DFT results

Calculations on an Ir_Fe center in cubic barium ruthenium iron oxide Ba2RuFeO6 [#225] (1-in-4 replacement) with GGA-PBEsol (remark: not the ground state; doubtful) yield a near-Fermi-level density of states (DOS, window half-width ≈ 0.4 eV) of 0.461 states/eV per atom and a total spin magnetic moment of the cell of 23.54 μ_B.
Calculations on a neutral V_Sb center (4-fold site) in tetragonal strontium magnesium palladium antimonide Sr2MgPd4Sb3 [#115] (30-atom simulation cell) with OFR2 (remark: doubtful: the cell's symmetry or starting geometry may have kept it from a lower structure) yield a near-Fermi-level density of states (DOS, window half-width ≈ 0.4 eV) of 0.517 states/eV per atom.
With rev-vdW-DF2, we obtain for a Hf_Y center in hexagonal yttrium scandium boride YScB4 [#191] (1-in-9 replacement) a near-Fermi-level density of states (DOS, window half-width ≈ 0.4 eV) of 0.307 states/eV per atom.
Calculations on orthorhombic strontium lead fluoride Sr5Pb3F [#69] with r²SCAN+SOC yield a near-Fermi-level density of states (DOS, window half-width ≈ 0.4 eV) of 0.482 states/eV per atom.
Calculations on a Fe_Ru center (7-fold site) in trigonal Co4Ru3Ge2Si2 [#156] (1-in-9 replacement) with r²SCAN yield a near-Fermi-level density of states (DOS, window half-width ≈ 0.4 eV) of 0.704 states/eV per atom, a spin polarization near the Fermi level of -26.60 % and a maximum site-projected spin moment of 2.628 μ_B.
With GGA-PBEsol, we obtain for a Ni_Ir center (site 2 of 3) in tetragonal CrIr5 intermetallic [#123] (1-in-45 replacement) a near-Fermi-level density of states (DOS, window half-width ≈ 0.4 eV) of 0.939 states/eV per atom.
Calculations on tetragonal CoPdZn6 intermetallic [#123] with r²SCAN yield a near-Fermi-level density of states (DOS, window half-width ≈ 0.4 eV) of 0.478 states/eV per atom.
With LDA, we obtain for a Zn_Ga center in tetragonal magnesium rhodium gallium boride Mg2Rh5GaB2 [#127] (1-in-4 replacement) a near-Fermi-level density of states (DOS, window half-width ≈ 0.4 eV) of 0.309 states/eV per atom.